solution equilibrium [Ge(C6H4O2)(OH)4]^2- + C6H6O2 <=> [Ge(C6H4O2)2(OH)2]^2- + 2 H2O with water as the solvent, ligand, in any protonation state: catecholate / ωB97M-V/SMD//B3LYP-D4 with 12 explicit outer waters (remark: not checked against measurements, and ωB97M-V/SMD's mean absolute error on binding constants is 2.5 log units) / log10 of the equilibrium constant at 25 °C 6.9 / standard Gibbs energy of reaction at 25 °C -39.4 kJ/mol
ligand-exchange equilibrium [Hf(OH)2(H2O)6]²⁺ + C2H4O3 ⇌ [Hf(C2H2O3)(H2O)6]²⁺ + 2 H2O in water, ligand, in any protonation state: glycolate / r2SCAN-D4/SMD//B3LYP-D4 with 12 explicit outer waters (remark: not checked against measurements, and ωB97M-V/SMD's mean absolute error on binding constants is 2.5 log units) / log10 of the equilibrium constant at 25 °C 7.2
addition of H3PO4 to [Ge(HPO4)(OH)3]⁻ in water to give [Ge(H2PO4)2(OH)3]⁻, ligand, in any protonation state: phosphate / PBE0-D3(BJ)/SMD//B3LYP-D4 with no outer waters (remark: not checked against measurements, and ωB97M-V/SMD's mean absolute error on binding constants is 9.3 log units) / log10 of the equilibrium constant at 25 °C 2.9
solution equilibrium [Si(C2O4)2(OH)2]^2- + C2H2O4 <=> [Si(C2O4)3]^2- + 2 H2O with water as the solvent, ligand, in any protonation state: oxalate / ωB97M-V/SMD//B3LYP-D4 with 12 explicit outer waters (remark: not checked against measurements, and ωB97M-V/SMD's mean absolute error on binding constants is 2.5 log units) / log10 of the equilibrium constant at 25 °C 2.5 / standard Gibbs energy of reaction at 25 °C -14.2 kJ/mol
the aqueous equilibrium [WO2(C6H4O2)(OH)(H2O)]⁻ + C6H6O2 ⇌ [WO(C6H4O2)2(OH)]⁻ + 2 H2O, ligand, in any protonation state: catecholate / ωB97M-V/C-PCM//B3LYP-D4 with no outer waters (remark: not checked against measurements, and ωB97M-V/SMD's mean absolute error on binding constants is 9.3 log units) / log10 of the equilibrium constant at 25 °C 2.6
ligand exchange between [Hf(H3SiO4)(OH)5]²⁻ and H4SiO4 in water (yielding [Hf(H3SiO4)2(OH)4]²⁻ + H2O), ligand, in any protonation state: silicate / PBE0-D3(BJ)/SMD//B3LYP-D4 with no outer waters (remark: not checked against measurements, and ωB97M-V/SMD's mean absolute error on binding constants is 9.3 log units) / log10 of the equilibrium constant at 25 °C 7.6
reaction [Ge(C2O4)(OH)3(H2O)]⁻(aq) + C2H2O4(aq) ⇌ [Ge(C2O4)2(OH)(H2O)]⁻(aq) + 2 H2O, ligand, in any protonation state: oxalate / LC-ωPBE-D3(BJ)/SMD//B3LYP-D4 with no outer waters (remark: not checked against measurements, and ωB97M-V/SMD's mean absolute error on binding constants is 9.3 log units) / log10 of the equilibrium constant at 25 °C 9.9
addition of C6H6O to [WO3(OH)]⁻ in water to give [WO2(C6H5O)(OH)2]⁻, ligand, in any protonation state: phenolate / LC-ωPBE-D3(BJ)/SMD//B3LYP-D4 with no outer waters (remark: not checked against measurements, and ωB97M-V/SMD's mean absolute error on binding constants is 9.3 log units) / log10 of the equilibrium constant at 25 °C -3.8